First-principles data

crystal & symmetry & system & functional & remark & result & lab value \\
\hline
NdMg4Pt3In & Amm2 & - & r²SCAN & 4f moments left out & magnetization M 0.00 μB/atom & - \\
La3V4O12 & Pmm2 & - & GGA-PBE & - & heat of formation -2.85 eV/atom & - \\
VSiF6 & Fm-3m & - & r2SCAN+U & the magnetic order is undecided & magnetization M 0.00 μB/atom & - \\
Heusler Co2MnSi & Fm-3m & transition: Curie & PBE force theorem & - & Curie-Weiss temperature ΘCW from force-theorem exchange parameters 1029 K; energy width of the spin-wave dispersion within the force-theorem approach 673 meV; spin-wave stiffness D from the magnetic force theorem 641 meV Å² & Curie-Weiss temperature = 1044 K, spin-wave stiffness = 580 meV Å² (Heusler, 298 K) \\
CdS4SnTl2 & I-42m & - & r2SCAN+rVV10 & - & cell volume per atom 25.3 Å³ per atom & - \\
KMg2(CO3)2(HCO3)·2H2O & P1 & - & PBE0 & - & heat of formation -1.62 eV/atom & - \\
HfZr5 & Pmmm & - & r²SCAN & - & calculated band-gap energy 0.00 eV & - \\
F4OP2S & P2_1/m & - & r2SCAN+D4 & - & crystal density 2.16 g cm⁻³; E_hull (compound itself excluded from the hull) 52 meV/atom & - \\
Lu6TeO12 & R-3 & - & HSE & - & calculated band-gap energy 4.52 eV & - \\
Br3KMn & Pnma & - & r2SCAN+U+rVV10 & - & calculated min. direct gap 4.16 eV & - \\
BaO4SrV & Cmcm & - & r2SCAN+U & - & maximum local magnetic moment 0.77 μB; μ_0M_s 0.00 T; ferromagnetic stabilization energy relative to the lowest competing magnetic order -57 meV per magnetic atom & - \\
anti-K2NiF4-type Ba4Bi2O & - & - & GGA-PBE & - & crystal density 6.14 g cm⁻³; E_hull (compound itself excluded from the hull) 7 meV/atom; atomization energy per atom 3.71 eV/atom & - \\
Rb2S5Tl8 & I422 & - & GGA-PBEsol & - & crystal density 7.40 g cm⁻³ & - \\
AgBaF5 & P-1 & - & r²SCAN & - & cell volume per atom 18.1 Å³ per atom & - \\
K2O3Th & P6_3/mcm & - & r²SCAN & - & cell volume per atom 19.2 Å³ per atom & - \\
MoO6Sr3 & P2_1/c & - & GGA-PBE & - & crystal density 5.03 g cm⁻³; E_hull (compound itself excluded from the hull) 9 meV/atom; atomization energy per atom 5.61 eV/atom & - \\
F6PdZr & R-3 & - & r²SCAN & - & heat of formation -3.02 eV/atom & - \\
F5FeK & P4/mmm & - & r2SCAN+U & - & maximum local magnetic moment 3.26 μB; μ_0M_s 0.00 T; ferromagnetic stabilization energy relative to the lowest competing magnetic order -100.8 meV per magnetic atom & - \\
La2OS2 & P2_1/c & - & r²SCAN & - & crystal density 5.22 g cm⁻³; E_hull (compound itself excluded from the hull) -2 meV/atom; atomization energy per atom 6.32 eV/atom & - \\
HfNi2Zr & Pmma & - & r²SCAN & - & magnetization M 0.00 μB/atom & - \\
Fe2P-type Mn2P & - & double counting: fixed, kelvin: 600 & PBEsol+DMFT at 600 K with a fixed double counting & - & smaller of the magnetic-ion shares of the valence and conduction band edge states in DMFT, taken as 0 when no gap exists or a wide band sets it 0.0 % & - \\
Cu3F6O6Sb4 & I23 & - & GGA-PBE & - & calculated band-gap energy 0.00 eV & - \\
Cl4Cs2Hg & C222_1 & - & r2SCAN+rVV10 & - & crystal density 4.09 g cm⁻³; atomization energy per atom 2.79 eV/atom & - \\
AgBr4Na & P2_1/c & - & HSEsol & - & magnetization M 0.00 μB/atom & - \\
rock-salt CTi & - & - & r2SCAN+rVV10 & - & crystal density 4.93 g cm⁻³; E_hull (compound itself excluded from the hull) -53 meV/atom; atomization energy per atom 7.33 eV/atom; density of states at the Fermi level 0.12 per eV per atom & density = 4.93 g/cm³ (cubic, 293 K), cohesive energy = 7.33 eV per atom (NaCl type) \\
K2BiAs & P212121 & - & r2SCAN+rVV10 & - & shear modulus 9 GPa; E 22 GPa & - \\
CsNi3S4 & P6/mmm & - & GGA-PBE & - & maximum local magnetic moment 0.23 μB; μ_0M_s 0.06 T; absolute spin polarisation at the Fermi level 87 %; ferromagnetic stabilization energy relative to the lowest competing magnetic order 0.0 meV per magnetic atom & - \\
B2LaNi2 & I4/mmm & NM calculation & r²SCAN & - & bulk modulus K 124 GPa & - \\
CoGaMn8 & Pmn2_1 & - & r²SCAN & - & magnetization M 0.00 μB/atom & - \\
NaAg2 & Fd-3m & - & r²SCAN & - & crystal density 6.39 g cm⁻³; atomization energy per atom 2.35 eV/atom; density of states at the Fermi level 0.27 per eV per atom & - \\
LaPtAl3 & I4mm & - & r²SCAN & - & crystal density 6.75 g cm⁻³; E_hull (compound itself excluded from the hull) -17 meV/atom; atomization energy per atom 5.00 eV/atom; density of states at the Fermi level 0.48 per eV per atom & - \\
Co2Cs3Fe2O8 & P2 & - & r2SCAN+U & - & calculated band-gap energy 0.94 eV & - \\